rutile O₂Sn, substitutional Zn impurity at the Sn site, charge +2, spin 2, about C2v symmetry, nucleus: Sn with 6 O at 2.01 to 2.16 Å, 2.16 Å from the atom with the most spin, mean of 2 alike / r²SCAN on HSE06 geometries (remark: a lower, rearranged state exists; the isotropic part lacks core polarization) / isotropic ¹¹⁹Sn hyperfine coupling a 41.4 MHz / axial ¹¹⁹Sn hyperfine coupling b (A∥ = a + 2b) 1.35 MHz
baddeleyite-type HfO₂, defect pair of a Cu interstitial defect and a substitutional Sn impurity at the Hf site, charge +2, spin 1/2, about C1 symmetry, nucleus: Sn with 7 O at 2.03 to 2.37 Å and 1 Cu at 2.53 Å, part of the defect, 2.53 Å from the atom with the most spin / PBEsol on HSE06 geometries (remark: the isotropic part lacks core polarization) / isotropic ¹¹⁹Sn hyperfine coupling a 35.5 MHz / axial ¹¹⁹Sn hyperfine coupling b (A∥ = a + 2b) -1.06 MHz